First-principles data

Task: estimate the DFT-r2SCAN result for BaGaGeH in P3m1.
Answer: effective mass of electrons 0.05 mₑ

Q: What does DFT-r2SCAN give for Ag$_{2}$SiP$_{2}$ in I$\bar{4}$2d?
A: The effective mass of electrons is 0.21 mₑ.

Q: What does r²SCAN+U give for Ba$_{2}$MnTaO$_{6}$ in C2/c?
A: The effective mass of electrons is 0.99 mₑ.

Q: What does DFT-r2SCAN give for TlBa$_{2}$LaO$_{5}$ in Cmc2$_{1}$?
A: The effective mass of electrons is 0.44 mₑ.

Task: estimate the r²SCAN+U+rVV10 result for InVF$_{3}$ in C2/m.
Answer: effective mass of electrons 0.84 mₑ

Task: estimate the r²SCAN+rVV10 result for RbCaNdCl6 in P-31c.
Answer: effective mass of electrons 6.60 mₑ

Q: What does DFT-r2SCAN give for ZnScInF$_{6}$ in P312?
A: The effective mass of electrons is 0.72 mₑ.

Q: What does r²SCAN+U give for RbBiCoF6 in P3?
A: The effective mass of electrons is 7.90 mₑ.

Q: What does r²SCAN+rVV10 give for ordered Cs$_{0.25}$Rb$_{0.5}$K$_{0.25}$Br in P2/m?
A: The effective mass of electrons is 0.39 mₑ.

Task: estimate the r²SCAN+rVV10 result for C$_{13}$H$_{12}$ClN$_{3}$O$_{3}$ in Cc.
Answer: effective mass of electrons 12.00 mₑ

Q: What does r²SCAN+rVV10 give for RbSbCl6 in C2/c?
A: The effective mass of electrons is 2.60 mₑ.

Task: estimate the DFT-r2SCAN result for Tl$_{2}$Zn$_{3}$TcF$_{12}$ in R$\bar{3}$m.
Answer: effective mass of electrons 37.00 mₑ

Task: estimate the DFT-r2SCAN result for RbTaF$_{6}$ in R$\bar{3}$.
Answer: effective mass of electrons 16.00 mₑ

Task: estimate the r²SCAN+rVV10 result for Tl2SnCl2F4 in C2/m.
Answer: effective mass of electrons 0.77 mₑ

Task: estimate the DFT-r2SCAN result for ordered PbZr$_{0.25}$Ti$_{0.75}$O$_{3}$ in I4mm.
Answer: effective mass of electrons 1.10 mₑ

Task: estimate the DFT-r2SCAN result for Ca$_{2}$FeN$_{2}$ in Pnma.
Answer: effective mass of electrons 1.30 mₑ